Calculated properties

Calculations on N adatom overlayer on Al/Ni-terminated NiAl(110) (0.94 nm² cell) with rev-vdW-DF2 (remark: not checked against measurements; lies above a mixture of thinner and denser layers in rev-vdW-DF2) yield an adlayer formation energy per adsorbate at 4.3/nm², with gas-phase N$_2$ as the reference state of -0.09 eV.
Calculations on Si-terminated tetragonal MoSi$_2$(112) with an adlayer of C atoms (1.24 nm² cell) with RPBE//rev-vdW-DF2 (remark: not checked against measurements; the surface itself rearranges) yield an average formation energy per adsorbed species at 2.4 per square nanometre, relative to CH$_4$ and H$_2$ in the gas phase of 2.62 eV and an average formation energy per adsorbed species at 4.8 per square nanometre, relative to CH$_4$ and H$_2$ in the gas phase of 2.62 eV.
Calculations on an adlayer of NH2 on Ru(10-11) (0.93 nm² cell) with r²SCAN+rVV10//rev-vdW-DF2 yield an average formation energy per adsorbed species at 15.1 per square nanometre, relative to NH$_3$ and H$_2$ in the gas phase of -0.06 eV.
Calculations on γ-TiAl(110) (Al termination) with a CH$_3$CH(CH$_3$)O adlayer (1.37 nm² cell) with optB88-vdW//rev-vdW-DF2 (remark: not checked against measurements; the surface itself rearranges; may be far too high, as forms that rebuild the surface were set aside) yield an adlayer formation energy per adsorbate at 7.3 nm⁻², from CH$_4$(g), H$_2$O(g) and H$_2$(g) of 1.47 eV.